First-principles data

reconstructed F-terminated a-Al2O3 surface, one impact of a neutral 15 eV Ar atom, 0° incidence, aimed 0.1 Å from the midpoint of the widest opening between the uppermost atoms, line of flight 0.39 Å from an Al atom lying 1.4 Å beneath the top and 1.55 Å from an O atom lying 0.9 Å beneath the top, T_slab = 0 K
functional: r2SCAN molecular dynamics
remark: not checked against measurements; one trajectory, not a mean; a learned potential made the glass
number of the slab's bonds left broken: 0.00

a-InGaZnO (In:Ga:Zn = 5:1:6), Ga atom (bonded to 5 O; 3.69 Å from the defect) at an O vacancy (charge 0; the missing O was bonded to 2 In and 2 Zn; nearest metals In at 1.8 Å, In at 1.9 Å, Zn at 2.0 Å, Zn at 2.6 Å and Ga at 3.7 Å)
functional: r2SCAN
remark: not checked against measurements; a learned potential made the glass; with the core hole its sign may differ
initial-state Ga 1s binding-energy shift (relative to its element's mean in the defect-free film): -0.24 eV
initial-state Ga 1s binding-energy shift (relative to the same atom without the defect): 0.09 eV

amorphous In-Zn-O with In:Zn = 1:5, Zn atom (neighbours O at 1.90, 1.97, 2.01 and 2.15 Å; nearest metal Zn at 2.70 Å; 2.72 Å from the defect) at an O vacancy (charge +2; the missing O was bonded to 4 Zn; nearest metals Zn at 1.7 Å, Zn at 2.4 Å, Zn at 2.7 Å, Zn at 2.9 Å and In at 3.1 Å)
functional: r2SCAN ΔSCF
remark: not checked against measurements; a learned potential made the glass; includes a lasting rearrangement of the glass; without the cell's charged background, about 0.2 eV higher per unit of positive charge
core-level Zn 2p binding-energy shift (relative to its element's mean in the defect-free film): 0.69 eV

ZrB2 (P6/mmm), interstitial V
functional: r2SCAN
Bader charge of V: 0.57 e
magnetic moment of V: 0 μB
relaxation volume: 21.4 Å³
shortest V-Zr distance: 1.90 Å
shortest V-B distance: 2.09 Å

amorphous In-Zn-O with In:Zn = 1:2, Zn atom (bonded to 4 O at 1.92 to 2.12 Å), melt-quench model no. 4, without defects
functional: HSE06 on r2SCAN geometries
remark: such values missed their lab check; a learned potential made the glass
quadrupole coupling C_Q of ⁶⁷Zn: -25.7 MHz

gaseous Si(OtBu)2, name: bis(tert-butoxo)silicon
functional: binary-encounter-Bethe (BEB) theory on G0W0 levels//ωB97X-D3(BJ)
remark: not checked against measurements
electron-impact ionization rate coefficient (Maxwellian electrons, kT = 2 eV): 6.4e-16 m³/s
electron-impact ionization rate coefficient (Maxwellian electrons, kT = 3 eV): 5.3e-15 m³/s
electron-impact ionization rate coefficient (Maxwellian electrons, kT = 5 eV): 3.6e-14 m³/s
electron-impact ionization rate coefficient (Maxwellian electrons, kT = 10 eV): 2e-13 m³/s

cubic CdTe, Cu-on-Cd substitution, charge state -1
functional: r2SCAN
Bader charge of Te (mean over 4 atoms 2.6 Å from the defect's centre): -0.55 e
Bader charge of Cd (mean over 11 atoms 4.5 Å from the defect's centre): 0.60 e

hydroxylated (101) face of α-cristobalite SiO2 with 4.9 OH nm⁻² present as single silanols, band of the bend of OH bonded to Hf and Si (one mode per cell) at the reacting site after the step Hf-O-H* + SiH(NMe2)3 → Hf-O-SiH(NMe2)2* + HNMe2 (earlier: HfCl4 binds at O-H and loses Cl as HCl, then H2O replaces the grafted group's Cl with OH, releasing HCl (three times)), slab model with a cell area of 1.6 nm²
functional: rev-vdW-DF2
remark: such values missed their lab check in r2SCAN+rVV10; the product may have lower forms
harmonic wavenumber: 989 cm-1

surface dissociation step N(CH3)2* + * → CH3NCH2* + H* on Si/Ti-terminated Ti5Si3(0001)
functional: r2SCAN+rVV10//rev-vdW-DF2
remark: not checked against measurements; run without spin, with rev-vdW-DF2's change with spin added; the program warned about an electronic state
reaction energy (each species adsorbed separately): -1.33 eV

InGaAs2, primary In recoil, ZB with CuAu ordering, 4 As nearest neighbours, 144-atom cell, 0 K, PKA direction [-0.48 -0.73 1], 14° off the nearest-neighbour bond, straight-line miss distance 0.6 Å at the As atom 2.5 Å ahead, single run at 10.9 eV
functional: r2SCAN molecular dynamics
distance of the struck atom from its site (at 76.12 fs): 1.45 Å
distance of the struck atom from its site (at 113.61 fs): 1.75 Å
distance of the struck atom from its site (at 166.11 fs): 1.99 Å
distance of the struck atom from its site (at 248.61 fs): 1.85 Å
distance of the struck atom from its site (at 376.11 fs): 1.56 Å
distance of the struck atom from its site (at 556.11 fs): 0.91 Å

amorphous Al2O3 film on amorphous InGaZn4O7, C on O's site with added H (charge +7; 2.8 Å into the amorphous InGaZn4O7 from the interface; nearest its centre are O at 0.9 Å, C at 1.3 Å and H at 1.3 Å) in a stack
functional: PBEsol on HSE06 geometries
remark: atoms' shifts narrowly missed their lab check; one small model of the interface; includes a wider rearrangement of the stack; an unsure alignment; atoms move off their sites
initial-state O 1s binding-energy shift caused by the defect (one atom 0.9 Å from the defect's centre): 2.51 eV
initial-state O 1s binding-energy shift caused by the defect (one atom 1.7 Å from the defect's centre): 2.07 eV
initial-state O 1s binding-energy shift caused by the defect (one atom 2.0 Å from the defect's centre): 2.32 eV
initial-state Zn 2p binding-energy shift caused by the defect (one atom 2.3 Å from the defect's centre): 1.21 eV
initial-state Zn 2p binding-energy shift caused by the defect (one atom 2.4 Å from the defect's centre): 1.04 eV
initial-state O 1s binding-energy shift caused by the defect (one atom 2.5 Å from the defect's centre): 2.27 eV

Ge DB (three Ge back bonds) with the DB atom replaced by Sb near the GeO2/Ge(001) interface, 1.4 angstroms inside the germanium from interface 2
functional: HSE06
remark: one site in one model; not checked against measurements
passivation reaction energy (negative if exothermic) exchanging atoms with rhombohedral Sb and Ge (Fermi level at mid-gap of Ge): -0.57 eV

Sb at the Σ13 symmetric tilt grain boundary of fcc Cu with boundary plane (320) and tilt axis [001], areal solute density 1/0.69 nm⁻²
functional: r2SCAN
remark: not checked against measurements
free-surface segregation energy from a substitutional site in bulk Cu (negative if bound) (solute left where the cleavage finds it): -2.06 eV

reaction TiCpCl3(g) + 2 SiCl4(g) + 13 H2(g) → TiSi2(s) + 5 CH4(g) + 11 HCl(g)
functional: RPBE//rev-vdW-DF2
remark: this method missed its lab check, putting depositions too far uphill
electronic reaction energy: 1.84 eV
reaction free energy with each gas at 1 bar (200 °C): 2.16 eV
reaction free energy with each gas at 1 bar (300 °C): 2.00 eV
reaction free energy with each gas at 1 bar (400 °C): 1.86 eV

Mo((CH3)3CN)2(N(CH3)2)2 adsorbed on Mo(110) precovered with 14.3 Al per nm², 1.75 nm² cell
functional: RPBE//rev-vdW-DF2
remark: the same calculation in rev-vdW-DF2 missed its lab check on clean surfaces
adsorption energy (negative if bound): 1.08 eV
change in adsorption energy from the clean surface (positive if weaker): 1.52 eV

w-AlN, C-Mg pair (C_{N}–Mg_{Al}), charge +1, spin 1/2, about C1 symmetry, nucleus: N with 1 C at 1.59 Å and 3 Al at 1.83 to 1.99 Å, 1.59 Å from the atom with the most spin
functional: r2SCAN on HSE06 geometries
remark: this charge is never the stable one; in a test radical the isotropic part was over 25% off the all-electron value
isotropic ¹⁴N hyperfine coupling a: 6.99 MHz
axial ¹⁴N hyperfine coupling b (A∥ = a + 2b): 4.91 MHz

HfZrO4 (Pc), interstitial N, net spin 0 μB at charge +3 and 1 μB at charge +2, in a metastable form at charge +3
functional: r2SCAN
remark: a lower electronic state was found; such barriers missed their lab check, and real ones can be far lower
Marcus capture barrier (electron capture at charge +3): 1.68 eV

GaSb (F-43m) with Mg on 1.56% of the Ga sites (2.7×10²⁰ cm⁻³), periodic array of neutral dopants, at the undoped r2SCAN+rVV10 lattice, no spin-orbit coupling
functional: LAK on r2SCAN geometries
remark: not checked against measurements
energy of the conduction valley at L relative to the band edge (undoped host): 0.129 eV
change on doping in the energy of the conduction valley at L relative to the band edge: -0.005 eV
energy of the conduction valley at 0.81 of the way from Γ to X relative to the band edge (undoped host): 0.464 eV
change on doping in the energy of the conduction valley at 0.81 of the way from Γ to X relative to the band edge: -0.009 eV

a-SiOₓ (x = 1.75, Si40O70 model), reaction Si-O + HBr → Si-Br + H-O of one molecule with one Si-O bond, at one 1.63 Å bond picked as typical, with the attacked Si bonded to 3 O and 1 Si, and the leaving O to 2 Si at an angle of 147° to the bond, in the product
functional: r2SCAN+rVV10
remark: the glass is a bond-switching model; the attacked bond doesn't fully break
Bader charge of the attacked Si: 2.33 e
Bader charge of the leaving O: -1.55 e
Bader charge of the molecule's Br: -0.67 e
Bader charge of the transferred H: 0.68 e

W substituting for Ti at the coherent interface of C54 TiSi2(001) with O-terminated α-quartz SiO2(0001), substituting on the most compressed Ti site, one solute atom per 0.59 nm², matched at 1:1 surface cells, rotated by 0.1°, SiO2 strained by -2.9% and -3.4%, with a the shortest axis and c the longest
functional: r2SCAN
remark: not checked against measurements; an idealized interface, with no sites tried inside the SiO2
segregation energy from a substitutional site in bulk TiSi2 (negative if bound): 1.86 eV

HfSiO4 (I41/amd), F on O's site next to La on Hf's site, charge -1, spin 1/2, about Cs symmetry, nucleus: La with 7 O at 2.31 to 2.46 Å and 1 F at 2.42 Å, part of the defect, 4.18 Å from the atom with the most spin
functional: HSE06
remark: this charge is never the stable one; the isotropic part lacks core polarization
principal ¹³⁹La hyperfine value (smallest in size): 0.14 MHz
principal ¹³⁹La hyperfine value (middle in size): 0.16 MHz
principal ¹³⁹La hyperfine value (largest in size): 0.29 MHz

(100) surface of β-ZrF4 with one ZrF4 unit added, reaction Zr(CH3COO)3* + F* → ZrF(CH3COO)3(g) at the added Zr atom (originally bonded to 6 F), in-plane supercell area: 1.54 nm2
functional: rev-vdW-DF2//r2SCAN+rVV10
remark: not checked against measurements; crowded by its periodic images
desorption energy of the etch product: 2.88 eV

MoP (P-6m2, #187), Fe diffusing by the vacancy mechanism, at a P lattice site with a paired P vacancy, rich limits bounded by the pure elements or by spontaneously forming vacancies, no competing compounds included
functional: RPBE on r2SCAN geometries
remark: the same calculation in r2SCAN missed its lab check; an upper bound; diffusion in real samples may be far faster
activation energy of diffusion with equilibrium vacancies (Mo-rich): 3.25 eV
activation energy of diffusion with equilibrium vacancies (P-rich): 4.51 eV

a-InGaZnO (In:Ga:Zn = 1:3:6), H atom (neighbours Ga at 1.64 Å (which has 4 O), Zn at 1.78 Å (4 O); nearest O at 2.44 and 2.47 Å) at an O vacancy holding one H (charge 0; as H on metal; the missing O was bonded to 1 Ga and 3 Zn; nearest metals Zn at 1.5 Å, Ga at 2.0 Å, Zn at 2.5 Å, Ga at 3.1 Å and Zn at 3.1 Å)
functional: HSE06 on r2SCAN geometries
remark: a learned potential made the glass; this form is never the stable one in HSE06
net s spin on the atom (in its PAW sphere): 0.003 electrons

zinc blende GaAs (F-43m, #216), Be-vacancy pair (Be_{Ga}–V_{As}), overall spin moment 0 μB when the defect charge is +2, 1 μB when it is +1
functional: DD-r2SCAN
remark: one charge is never the lowest (negative U)
transition level above valence band (+2/+1): 0.47 eV
transition level below conduction band (+2/+1): 0.88 eV

Ni3Si (Pm-3m), Zn migration by the vacancy mechanism, on Ni's site, paired with a vacancy of Ni
functional: r2SCAN
Bader charge of Zn (in the lowest state): 0.27 e
magnetic moment of Zn (in the lowest state): 0 μB
relaxation volume (in the lowest state): -0.2 Å³
shortest Zn-Ni distance (in the lowest state): 2.39 Å
shortest Zn-Si distance (in the lowest state): 2.53 Å

NiSi2 (Fm-3m, #225), solute K atoms, element-rich limits at μi = μi(pure element) or where a vacancy formation energy reaches zero, other compounds neglected
functional: optB86b-vdW on r2SCAN geometries
remark: the same calculation in r2SCAN missed its lab check
equilibrium activation energy of diffusion by Si vacancies, from its most stable site (Ni-rich): 0.44 eV
equilibrium activation energy of diffusion by Si vacancies, from its most stable site (Si-rich): 0.93 eV

beta-Ga2O3, Zn-on-Ga substitution, 4-coordinate Ga site, mean Ga–O bond length 1.84 Å, spin-only moments 1 μB (charge 0) and 0 μB (charge -1), charge -1 in a higher-lying local minimum
functional: HSE06
mass-weighted displacement ΔQ between the charge states (0/-1): 2.66 amu^½ Å
largest displacement of an atom between the charge states (0/-1): 0.19 Å

amorphous In-Ga-O with In:Ga = 1:1, Ga atom (bonded to 4 O; 2.85 Å from the defect) at an O vacancy with one H 2.5 Å away (charge -1; as H on metal; the missing O was bonded to 3 In; the metals nearest to the vacant site are In at 1.6 Å, In at 1.9 Å, In at 2.2 Å, Ga at 3.2 Å and In at 3.5 Å)
functional: r2SCAN
remark: such values missed their lab check; a learned potential made the glass; metals trap two of the electrons, and in HSE06 such forms are almost never as stable as charge +1; the sign means little, as η is near 1
quadrupole coupling C_Q of ⁷¹Ga: -19.9 MHz
field-gradient asymmetry η: 0.95

a-InGaZnO (In:Ga:Zn = 1:2:1), O atom (neighbours Ga at 1.92 Å (which has 5 O), Zn at 1.96 Å (4 O), Zn at 2.08 Å (4 O), In at 2.11 Å (6 O)), defect-free quenched model 8 in its rearranged, lower-energy state, convolved with a 1 eV broadening function, energy axis calibrated on the observed ZnO peak
functional: r2SCAN with half a core hole
remark: such values missed their lab check; a learned potential made the glass
onset of the O K-edge absorption (where the cross-section reaches 0.25 Mb): 532.36 eV
centroid of the O K-edge absorption (over 528 to 548 eV): 539.28 eV
peak energy of the O K-edge absorption (1st of 3 peaks): 534.6 eV
peak energy of the O K-edge absorption (2nd of 3 peaks): 541.5 eV
peak energy of the O K-edge absorption (3rd of 3 peaks): 546.3 eV

a-InGaZnO (In:Ga:Zn = 4:1:1), O atom (neighbours Zn at 1.90 Å (which has 3 O), In at 2.11 Å (5 O), In at 2.14 Å (6 O), In at 2.46 Å (6 O); 2.28 Å from the defect) at an O vacancy (charge +2; the missing O was bonded to 2 In and 1 Zn; nearest metals In at 2.3 Å, Zn at 2.4 Å, In at 2.6 Å, Zn at 2.9 Å and In at 3.1 Å)
functional: HSE06 ΔSCF on r2SCAN geometries
remark: not checked against measurements; a learned potential made the glass; without the cell's charged background, about 0.2 eV higher per unit of positive charge
core-level O 1s binding-energy shift (relative to its element's mean in the defect-free film): 0.07 eV

gaseous MoCl(NCMe), name: (acetonitrile)chloromolybdenum
functional: CCSD(T)//ωB97X-D3(BJ)
remark: not checked against measurements
anion vertical detachment energy (the anion is rearranged): 1.91 eV